| Formula | Space group | System | Theory | Remark | Result |
|---|---|---|---|---|---|
| low quartz (O2Si) | - | O–O defect pair (O_i–O_i), global-minimum configuration found for each charge state | HSE | the supercell may bias an open shell's anisotropy; depends on the cell's size; not checked against measurements | lowest principal value of the elastic dipole (positive if it expands the crystal) (charge 0) 2.0 eV; middle principal value of the elastic dipole (positive if it expands the crystal) (charge 0) 8.5 eV; highest principal value of the elastic dipole (positive if it expands the crystal) (charge 0) 14.3 eV |
| TaF4 adsorbed on the N-terminated (10-11) surface of ε-TaN | - | - | rev-vdW-DF2 | - | shortest bond from adsorbate Ta to surface N 2.12 Å; shortest bond from adsorbate Ta to surface Ta 2.75 Å; shortest bond from adsorbate F to surface Ta 2.10 Å; longest Ta-F bond length within the adsorbate 2.13 Å |
| zincblende Ge0.5Si0.5 | F-43m | Fe replacing Ge, ordered cell, defect charge -1, 1 unpaired spin, no phonon scattering by free carriers | HSE06 (partly with r2SCAN force constants) + T-matrix and Boltzmann transport | the same calculation in r2SCAN missed its lab check on dopants that give free carriers; leaves out scattering by the defect's spin or reorientation; rough, as its electronic state depends on the k-points; the real, disordered material conducts heat much less well | threshold defect concentration (lowering the lattice thermal conductivity at 300 K by 10%) 5.1e+17 cm⁻³; threshold defect concentration (lowering the lattice thermal conductivity at 300 K by 50%) 1.6e+19 cm⁻³ |
| rhombohedral ordered PbZr0.5Ti0.5O3 | R3m | Ga replacing Pb, 3a site, CN = 9 (O), d_avg = 2.77 Å | DD-RSH-CAM | this method missed its lab check | highest stable charge 1 e; lowest stable charge -1 e |
| zincblende AlAs | - | Sn replacing As, q = -1, defect density 1×10²⁰ cm⁻³, without phonon-carrier scattering | r2SCAN + T-matrix and Boltzmann transport | this method missed its lab check on dopants that give free carriers; the defect's scattering is probably a little low | lattice thermal conductivity at 200 K 61.9 W/(m K); lattice thermal conductivity at 400 K 34.7 W/(m K); lattice thermal conductivity at 600 K 24.5 W/(m K) |
| ZrCl4 on the clean Ti-terminated TiN(111) surface | - | molecularly adsorbed at 1.08 per nm² | rev-vdW-DF2 | partly dissociated, with a bond stretched by over 18%; at best metastable, as a reacted form is lower in r2SCAN+rVV10 | shortest bond from adsorbate Zr to surface Ti 2.56 Å |
| Ru(0001), with a full layer of H in fcc hollows versus amorphous SiO2 with 4.1 OH per nm² | - | initial uptake of HfCl4 with no inhibitor, precursor at 10 Pa | transition-state theory on optB88-vdW//r2SCAN+rVV10 (no better than guessing on published processes) | r2SCAN+rVV10 missed its lab check on sticking probabilities; first steps on ideal surfaces, not a film's selectivity; one patch of a glass that a learned potential made; the limits are for a further step that takes 1 s or no time; the slab has a lower form; this approach missed its lab check on selectivity | lower limit of log10 of the uptake rate on H-covered Ru over that on SiO2 (150 °C) -17.9; lower limit of log10 of the uptake rate on H-covered Ru over that on SiO2 (250 °C) -17.7; lower limit of log10 of the uptake rate on H-covered Ru over that on SiO2 (350 °C) -17.5; upper limit of log10 of the uptake rate on H-covered Ru over that on SiO2 (150 °C) -12.7; upper limit of log10 of the uptake rate on H-covered Ru over that on SiO2 (250 °C) -11.1; upper limit of log10 of the uptake rate on H-covered Ru over that on SiO2 (350 °C) -10.0 |
| Ni atom at an interstitial site inside a suspended 1T-SnS2 monolayer | - | - | r2SCAN+rVV10 | the same atoms are lower as another defect; not checked against measurements | formation energy when neutral (from fcc Ni) 1.29 eV |